First-principles data

* amorphous indium gallium zinc oxide with an atomic ratio of In:Ga:Zn = 10:1:1, O atom (bonded to 4 In; to 3 In without the defect; 2.80 Å from the defect) at an O vacancy with one H 2.3 Å away (charge -1; as H on metal; the missing O was bonded to 3 In; the metals nearest to the vacant site are In at 1.5 Å, In at 1.9 Å, In at 2.3 Å, In at 3.1 Å and In at 3.5 Å): r2SCAN meta-GGA (remark: such values missed their lab check; a learned potential made the glass; it may ionize in a larger cell; metals trap two of the electrons, and in HSE06 such forms are almost never as stable as charge +1) ¹⁷O quadrupole coupling constant (C_Q) 3.00 MHz, quadrupolar asymmetry parameter ηQ 0.67
* amorphous In-Ga oxide (In:Ga = 1:1), O atom (bonded to 1 In and 2 Ga; 2.75 Å from the defect) at an O vacancy with one H 2.5 Å away (charge -1; as H on metal; the missing O was bonded to 3 In; the metals nearest to the vacant site are In at 1.6 Å, In at 1.9 Å, In at 2.2 Å, Ga at 3.2 Å and In at 3.5 Å): LAK on r2SCAN geometries (remark: such values missed their lab check; a learned potential made the glass; metals trap two of the electrons, and in HSE06 such forms are almost never as stable as charge +1) ¹⁷O quadrupole coupling constant (C_Q) 5.59 MHz
* amorphous In-Ga-Zn oxide (In:Ga:Zn = 1:1:2), O atom (bonded to 2 In and 2 Zn at 1.95 to 2.25 Å), defect-free, quenched sample 8: HSE06 on r2SCAN geometries (remark: such values missed their lab check; a learned potential made the glass) ¹⁷O quadrupole coupling constant (C_Q) 2.31 MHz
* amorphous indium gallium zinc oxide with an atomic ratio of In:Ga:Zn = 5:1:6, O atom (bonded to 1 In, 1 Ga and 2 Zn; 2.99 Å from the defect) at an O vacancy (charge +2; the missing O was bonded to 1 In, 1 Ga and 2 Zn; nearest metals Zn at 1.9 Å, Zn at 2.2 Å, Ga at 2.4 Å, In at 2.6 Å and Zn at 3.1 Å): r2SCAN meta-GGA (remark: such values missed their lab check; a learned potential made the glass) ¹⁷O quadrupole coupling constant (C_Q) -1.81 MHz, quadrupolar asymmetry parameter ηQ 0.40
* amorphous indium-gallium oxide (2:1 In:Ga), O atom (bonded to 2 In and 1 Ga; 2.77 Å from the defect) at interstitial H (charge -1; as H on metal; nearest metals In at 1.8 Å, In at 2.0 Å, In at 3.0 Å, In at 3.4 Å and Ga at 3.5 Å): HSE06 on r2SCAN geometries (remark: such values missed their lab check; a learned potential made the glass; usually not the lowest form at this charge; includes a lasting rearrangement of the glass) ¹⁷O quadrupole coupling constant (C_Q) 4.78 MHz
* amorphous Ga2O3 (a-Ga2O3), O atom (bonded to 2 Ga at 1.76 to 1.83 Å), defect-free, quenched sample 5: HSE06 on r2SCAN geometries (remark: such values missed their lab check; a learned potential made the glass) ¹⁷O quadrupole coupling constant (C_Q) 5.90 MHz
* amorphous In-Ga-Zn oxide (In:Ga:Zn = 1:1:4), O atom (bonded to 1 In, 2 Ga and 1 Zn; 2.83 Å from the defect) at an O vacancy holding one H (charge -1; as H on metal; the missing O was bonded to 1 In and 2 Zn; nearest metals Zn at 1.6 Å, Zn at 1.8 Å, In at 1.8 Å, In at 2.8 Å and Zn at 2.8 Å): r2SCAN meta-GGA (remark: such values missed their lab check; a learned potential made the glass; metals trap two of the electrons, and in HSE06 such forms are almost never as stable as charge +1) ¹⁷O quadrupole coupling constant (C_Q) 3.60 MHz, quadrupolar asymmetry parameter ηQ 0.40
* amorphous InGaZnO4 cooled from the melt at 3 K/ps, O atom (bonded to 1 In and 3 Zn; 3.03 Å from the defect) at an O vacancy with one H 3.6 Å away (charge -1; as H on metal; the missing O was bonded to 2 In and 1 Zn; the metals nearest to the vacant site are Zn at 1.4 Å, Ga at 1.5 Å, In at 2.4 Å, Zn at 2.9 Å and Zn at 3.5 Å): r2SCAN meta-GGA (remark: such values missed their lab check; a learned potential made the glass; metals trap two of the electrons, and in HSE06 such forms are almost never as stable as charge +1) ¹⁷O quadrupole coupling constant (C_Q) -2.49 MHz, quadrupolar asymmetry parameter ηQ 0.42
* amorphous indium-zinc oxide (1:2 In:Zn), O atom (bonded to 3 In and 1 Zn; 3.78 Å from the defect) at an O vacancy (charge +2; the missing O was bonded to 2 In and 2 Zn; nearest metals Zn at 2.2 Å, In at 2.5 Å, In at 2.6 Å, Zn at 2.7 Å and Zn at 3.1 Å): r2SCAN meta-GGA (remark: such values missed their lab check; a learned potential made the glass) ¹⁷O quadrupole coupling constant (C_Q) -1.56 MHz, quadrupolar asymmetry parameter ηQ 0.61
* amorphous gallium-zinc oxide (5:1 Ga:Zn), O atom (bonded to 3 Ga; 2.87 Å from the defect) at interstitial H (charge +1; as a hydroxyl; nearest metals Ga at 2.5 Å, Ga at 2.6 Å, Ga at 3.1 Å, Ga at 3.4 Å and Ga at 3.5 Å): LAK on r2SCAN geometries (remark: such values missed their lab check; a learned potential made the glass) ¹⁷O quadrupole coupling constant (C_Q) 5.12 MHz
* amorphous indium gallium zinc oxide with an atomic ratio of In:Ga:Zn = 4:1:1, O atom (of a hydroxyl; neighbours In at 2.14 Å (which has 6 O), In at 2.21 Å (5 O); H at 0.985 Å; 0.99 Å from the defect) at interstitial H (charge -1; as a hydroxyl; nearest metals In at 2.6 Å, In at 2.7 Å, In at 2.7 Å, In at 3.0 Å and In at 3.1 Å): r2SCAN meta-GGA (remark: such values missed their lab check; a learned potential made the glass; it may ionize in a larger cell; metals trap two of the electrons, and in HSE06 such forms are almost never as stable as charge +1) ¹⁷O quadrupole coupling constant (C_Q) -4.80 MHz, quadrupolar asymmetry parameter ηQ 0.72
* amorphous indium gallium zinc oxide with an atomic ratio of In:Ga:Zn = 2:3:1, O atom (bonded to 1 In and 2 Ga at 1.82 to 2.10 Å), defect-free, quenched sample 7: r2SCAN meta-GGA (remark: such values missed their lab check; a learned potential made the glass) ¹⁷O quadrupole coupling constant (C_Q) 5.16 MHz, quadrupolar asymmetry parameter ηQ 0.45
* amorphous gallium-zinc oxide (1:2 Ga:Zn), O atom (of a hydroxyl; neighbours Ga at 1.92 Å (which has 4 O), Zn at 2.01 Å (4 O), Zn at 2.28 Å (5 O); H at 1.025 Å; 1.02 Å from the defect) at interstitial H (charge +1; as a hydroxyl; nearest metals Ga at 2.2 Å, Ga at 2.4 Å, Zn at 2.5 Å, Zn at 2.7 Å and Zn at 2.9 Å): HSE06 on r2SCAN geometries (remark: such values missed their lab check; a learned potential made the glass) ¹⁷O quadrupole coupling constant (C_Q) 4.58 MHz, quadrupolar asymmetry parameter ηQ 0.57
* amorphous In-Ga-Zn oxide (In:Ga:Zn = 1:3:6), O atom (bonded to 1 In, 1 Ga and 1 Zn; 3.90 Å from the defect) at interstitial H (charge +1; as a hydroxyl; nearest metals Zn at 2.2 Å, Zn at 2.4 Å, Ga at 2.4 Å, In at 2.7 Å and Zn at 2.8 Å): HSE06 on r2SCAN geometries (remark: such values missed their lab check; a learned potential made the glass) ¹⁷O quadrupole coupling constant (C_Q) -4.47 MHz
* amorphous indium-zinc oxide (1:3 In:Zn), O atom (bonded to 2 In and 2 Zn; to 3 In and 2 Zn without the defect; 2.79 Å from the defect) at an O vacancy with one H 3.4 Å away (charge -1; as H on metal; the missing O was bonded to 3 In and 1 Zn; the metals nearest to the vacant site are In at 1.7 Å, Zn at 2.0 Å, Zn at 2.2 Å, Zn at 2.7 Å and Zn at 3.0 Å): HSE06 on r2SCAN geometries (remark: such values missed their lab check; a learned potential made the glass; it may ionize in a larger cell; metals trap two of the electrons, and in HSE06 such forms are almost never as stable as charge +1) ¹⁷O quadrupole coupling constant (C_Q) 3.07 MHz
* amorphous In2O3 (a-In2O3), O atom (bonded to 4 In; 1.82 Å from the defect) at an O vacancy holding two H (charge +2; as one H on metal and a hydroxyl; the missing O was bonded to 3 In; nearest metals In at 2.2 Å, In at 2.3 Å, In at 2.4 Å, In at 3.2 Å and In at 3.2 Å): LAK on r2SCAN geometries (remark: such values missed their lab check; a learned potential made the glass) ¹⁷O quadrupole coupling constant (C_Q) -2.83 MHz
* amorphous gallium-zinc oxide (1:1 Ga:Zn), O atom (bonded to 2 Ga and 1 Zn; 2.77 Å from the defect) at an O vacancy holding two H (charge 0; as two H on metals; the missing O was bonded to 2 Ga and 1 Zn; nearest metals Ga at 1.8 Å, Zn at 2.0 Å, Zn at 3.0 Å, Zn at 3.1 Å and Ga at 3.2 Å): HSE06 on r2SCAN geometries (remark: such values missed their lab check; a learned potential made the glass; includes a lasting rearrangement of the glass) ¹⁷O quadrupole coupling constant (C_Q) 5.05 MHz
* amorphous indium gallium zinc oxide with an atomic ratio of In:Ga:Zn = 2:1:3, O atom (bonded to 2 In, 1 Ga and 1 Zn; 2.35 Å from the defect) at interstitial H (charge -1; as a hydroxyl; nearest metals In at 2.5 Å, In at 2.5 Å, Zn at 2.9 Å, In at 2.9 Å and Zn at 3.0 Å): HSE06 on r2SCAN geometries (remark: such values missed their lab check; a learned potential made the glass; metals trap two of the electrons, and in HSE06 such forms are almost never as stable as charge +1; includes a lasting rearrangement of the glass; the sign means little, as η is near 1) ¹⁷O quadrupole coupling constant (C_Q) -2.68 MHz
* amorphous indium-zinc oxide (5:1 In:Zn), O atom (bonded to 2 In and 2 Zn; 2.60 Å from the defect) at an O vacancy holding one H (charge +1; as H on metal; the missing O was bonded to 3 In and 1 Zn; nearest metals In at 1.8 Å, In at 2.0 Å, Zn at 2.2 Å, In at 2.4 Å and In at 3.4 Å): LAK on r2SCAN geometries (remark: such values missed their lab check; a learned potential made the glass; includes a lasting rearrangement of the glass) ¹⁷O quadrupole coupling constant (C_Q) -2.20 MHz
* amorphous gallium-zinc oxide (1:5 Ga:Zn), O atom (bonded to 4 Zn; 3.38 Å from the defect) at an O vacancy holding one H (charge -1; as H on metal; the missing O was bonded to 4 Zn; nearest metals Zn at 1.6 Å, Zn at 1.8 Å, Zn at 1.8 Å, Zn at 2.5 Å and Zn at 3.4 Å): HSE06 on r2SCAN geometries (remark: such values missed their lab check; a learned potential made the glass; metals trap two of the electrons, and in HSE06 such forms are almost never as stable as charge +1) ¹⁷O quadrupole coupling constant (C_Q) -1.67 MHz
* amorphous In-Zn oxide (In:Zn = 1:5), O atom (bonded to 1 In and 3 Zn; 3.59 Å from the defect) at an O vacancy holding one H (charge -1; as H on metal; the missing O was bonded to 2 In and 2 Zn; nearest metals Zn at 1.8 Å, Zn at 2.0 Å, In at 2.3 Å, In at 2.7 Å and Zn at 3.4 Å): r2SCAN meta-GGA (remark: such values missed their lab check; a learned potential made the glass; it may ionize in a larger cell; metals trap two of the electrons, and in HSE06 such forms are almost never as stable as charge +1) ¹⁷O quadrupole coupling constant (C_Q) 2.71 MHz, quadrupolar asymmetry parameter ηQ 0.53
* amorphous indium-gallium oxide (3:1 In:Ga), O atom (bonded to 4 In at 2.10 to 2.20 Å), defect-free, quenched sample 7: HSE06 on r2SCAN geometries (remark: such values missed their lab check; a learned potential made the glass) ¹⁷O quadrupole coupling constant (C_Q) 1.72 MHz
* amorphous indium gallium zinc oxide with an atomic ratio of In:Ga:Zn = 2:1:2, O atom (bonded to 1 Ga and 2 Zn; to 1 In, 1 Ga and 2 Zn without the defect; 3.09 Å from the defect) at an O vacancy holding two H (charge +2; as one H on metal and a hydroxyl; the missing O was bonded to 3 In and 1 Zn; nearest metals Zn at 1.9 Å, In at 2.1 Å, In at 2.2 Å, Ga at 3.7 Å and In at 3.8 Å): r2SCAN meta-GGA (remark: such values missed their lab check; a learned potential made the glass; the sign means little, as η is near 1) ¹⁷O quadrupole coupling constant (C_Q) -2.28 MHz, quadrupolar asymmetry parameter ηQ 0.91
* amorphous In-Ga oxide (In:Ga = 1:5), O atom (bonded to 3 Ga at 1.82 to 2.02 Å), defect-free, quenched sample 8: HSE06 on r2SCAN geometries (remark: such values missed their lab check; a learned potential made the glass) ¹⁷O quadrupole coupling constant (C_Q) 3.36 MHz
* amorphous indium gallium zinc oxide with an atomic ratio of In:Ga:Zn = 3:2:1, O atom (bonded to 2 In and 1 Ga; to 2 In, 1 Ga and 1 Zn without the defect; 3.62 Å from the defect) at an O vacancy holding one H (charge +1; as H on metal; the missing O was bonded to 1 In, 1 Ga and 1 Zn; nearest metals Ga at 1.7 Å, In at 2.0 Å, Zn at 3.2 Å, Ga at 3.2 Å and In at 3.7 Å): HSE06 on r2SCAN geometries (remark: such values missed their lab check; a learned potential made the glass; includes a lasting rearrangement of the glass) ¹⁷O quadrupole coupling constant (C_Q) 5.72 MHz
* amorphous Ga-Zn oxide (Ga:Zn = 2:1), O atom (bonded to 2 Ga and 1 Zn; 3.05 Å from the defect) at an O vacancy (charge +2; the missing O was bonded to 2 Ga and 1 Zn; nearest metals Zn at 2.6 Å, Zn at 3.0 Å, Ga at 3.1 Å, Ga at 3.2 Å and Ga at 3.6 Å): r2SCAN meta-GGA (remark: such values missed their lab check; a learned potential made the glass) ¹⁷O quadrupole coupling constant (C_Q) 4.87 MHz, quadrupolar asymmetry parameter ηQ 0.35
* amorphous indium-gallium oxide (1:2 In:Ga), O atom (bonded to 4 In; 3.00 Å from the defect) at interstitial H (charge -1; as H on metal; nearest metals Ga at 1.8 Å, In at 2.1 Å, In at 2.4 Å, In at 3.3 Å and Ga at 3.5 Å): r2SCAN meta-GGA (remark: such values missed their lab check; a learned potential made the glass; usually not the lowest form at this charge; includes a lasting rearrangement of the glass) ¹⁷O quadrupole coupling constant (C_Q) 4.30 MHz, quadrupolar asymmetry parameter ηQ 0.25
* amorphous In-Zn oxide (In:Zn = 2:1), O atom (bonded to 4 In; 3.32 Å from the defect) at interstitial H (charge +1; as a hydroxyl; nearest metals Zn at 2.4 Å, In at 2.6 Å, Zn at 2.8 Å, In at 2.9 Å and In at 2.9 Å): r2SCAN meta-GGA (remark: such values missed their lab check; a learned potential made the glass) ¹⁷O quadrupole coupling constant (C_Q) 2.21 MHz, quadrupolar asymmetry parameter ηQ 0.87
* amorphous indium gallium zinc oxide with an atomic ratio of In:Ga:Zn = 1:2:1, O atom (bonded to 1 In, 1 Ga and 1 Zn; 3.16 Å from the defect) at interstitial H (charge +1; as a hydroxyl; nearest metals Zn at 2.2 Å, Zn at 2.6 Å, Ga at 2.7 Å, Ga at 2.8 Å and In at 2.9 Å): r2SCAN meta-GGA (remark: such values missed their lab check; a learned potential made the glass) ¹⁷O quadrupole coupling constant (C_Q) 4.44 MHz, quadrupolar asymmetry parameter ηQ 0.66
* amorphous In-Ga-Zn oxide (In:Ga:Zn = 1:4:1), O atom (bonded to 3 Ga; 3.12 Å from the defect) at an O vacancy (charge +2; the missing O was bonded to 1 In, 1 Ga and 1 Zn; nearest metals Zn at 2.2 Å, In at 2.4 Å, Ga at 2.7 Å, Ga at 3.2 Å and Ga at 3.8 Å): LAK on r2SCAN geometries (remark: such values missed their lab check; a learned potential made the glass) ¹⁷O quadrupole coupling constant (C_Q) 4.90 MHz
* amorphous indium gallium zinc oxide with an atomic ratio of In:Ga:Zn = 1:3:2, O atom (bonded to 1 In and 2 Ga; to 1 In, 1 Ga and 2 Zn without the defect; 1.59 Å from the defect) at an O vacancy (charge +2; the missing O was bonded to 3 Ga; nearest metals Ga at 1.9 Å, Ga at 2.1 Å, Ga at 2.4 Å, Ga at 3.3 Å and Ga at 3.3 Å): LAK on r2SCAN geometries (remark: such values missed their lab check; a learned potential made the glass; includes a lasting rearrangement of the glass) ¹⁷O quadrupole coupling constant (C_Q) 5.55 MHz
* amorphous In-Ga-Zn oxide (In:Ga:Zn = 3:1:2), O atom (bonded to 1 Ga and 3 Zn; 3.61 Å from the defect) at an O vacancy (charge +2; the missing O was bonded to 1 In, 1 Ga and 1 Zn; nearest metals Zn at 1.8 Å, Ga at 2.0 Å, In at 2.6 Å, In at 3.3 Å and In at 3.4 Å): r2SCAN meta-GGA (remark: such values missed their lab check; a learned potential made the glass; the structure isn't a minimum in HSE06) ¹⁷O quadrupole coupling constant (C_Q) -3.16 MHz, quadrupolar asymmetry parameter ηQ 0.27